DFT results

CdSiSb<sub>2</sub>, (110) slab, thickness: approx. 9 Å, indexing: ordered cell, substitution: As for outermost Sb
functional: HISS
calculated E<sub>gap</sub>: 1.09 eV

Hg<sub>3</sub>Cd<sub>2</sub>S<sub>3</sub>Se<sub>2</sub> (Imm2), (010)-oriented surface, t<sub>film</sub> = 8.5 Å
functional: SOGGA
remark: doubtful: it includes the strain energy of another functional's geometry
surface formation energy: 0.26 J/m^2

tin disulfide (R-3m), tungsten-for-tin substitution (W<sub>Sn</sub>) (site 1 of 2), sublattice concentration 1/12
functional: rev-vdW-DF2
remark: doubtful
substitution energy: -0.35 eV

Li<sub>2</sub>KSbSe<sub>4</sub> (I-42m), (100)-oriented surface, t<sub>film</sub> = 3.5 Å
functional: HSE12
calculated E<sub>gap</sub>: 3.17 eV

Au3VSe4 (P-43m), S substituting for Se, 1 in 16
functional: HSE06
calculated largest eigenvalue gap in the neighborhood of the Fermi level: 1.259 eV
calculated energy of the lowest unoccupied state relative to the highest occupied state: 1.259 eV

Hg<sub>3</sub>AsS<sub>4</sub>Br (P6<sub>3</sub>mc), thallium-for-mercury substitution (Tl<sub>Hg</sub>), sublattice concentration 1/12
functional: PBEsol+D3(BJ)
remark: doubtful
cell spin magnetic moment: 0.334 μB
maximum spin magnetic moment on a single atom: 0.061 μB

rhombohedral double perovskite BiBa<sub>2</sub>SbO<sub>6</sub>, phosphorus-for-bismuth substitution (P<sub>Bi</sub>), sublattice concentration 1/4
functional: r2SCAN
a-axis lattice constant: 6.042 Å
unit cell dimension c: 14.84 Å
mean dopant–neighbour distance over the 6 closest atoms: 2.263 Å
lattice volume change on a per-atom basis: -0.499 %

Mo<sub>2</sub>NbVO<sub>10</sub> (P4mm), neutral oxygen interstitial (O<sub>i</sub>), supercell size: 28 atoms
functional: HSE06
electronic density of states near the Fermi level (within about 0.4 eV): 0.000 states/eV per atom
cell spin magnetic moment: 2 μB
maximum spin magnetic moment on a single atom: 0.767 μB

NiCoIn<sub>2</sub>Sb<sub>2</sub> (R3m), (11-20)-oriented surface, t<sub>film</sub> = 8.7 Å
functional: vdW-DF-C09
electron work function: 4.38 eV

perovskite TiYO<sub>3</sub> (Pnma), magnesium-for-yttrium substitution (Mg<sub>Y</sub>), sublattice concentration 1/8
functional: r2SCAN
substitution energy: 1.96 eV

Au<sub>4</sub>PdSc, (010) slab, thickness: approx. 9 Å, indexing: ordered cell
functional: HSE06
calculated E<sub>gap</sub>: 0.00 eV

TaIrAl2 (P4/mmm), Pb substituting for Al, 1 in 16
functional: WC
electronic density of states near the Fermi level (within about 0.4 eV): 0.312 states/eV per atom

Ga<sub>2</sub>Ni<sub>3</sub>La<sub>2</sub> (P2<sub>1</sub>/m), tin-for-gallium substitution (Sn<sub>Ga</sub>), sublattice concentration 1/8
functional: r2SCAN
substitution energy: 0.19 eV

Ni<sub>2</sub>CoMo (I4/mmm), (100)-oriented surface, t<sub>film</sub> = 8.7 Å
functional: PBEsol
electronic density of states near the Fermi level (within about 0.2 eV): 1.168 states/eV per atom

HgGeTe (P3m1)
functional: r2SCAN
a-axis lattice constant: 4.221 Å
unit cell dimension c: 5.662 Å

ZnUBa<sub>2</sub>O<sub>6</sub> (Fm-3m), neutral antisite uranium on the barium sublattice (U<sub>Ba</sub>), supercell size: 40 atoms
functional: PBEsol
remark: doubtful
maximum spin magnetic moment on a single atom: 1.269 μB